{"formula": "zinc-blende GaP", "case": "Cu_Ga defect", "xc": "r²SCAN", "remark": "this charge state isn't settled", "shortest Cu–P bond length, q = 0 [Å]": 2.27, "Δr(Cu) from the lattice site, q = 0 [Å]": 0.04}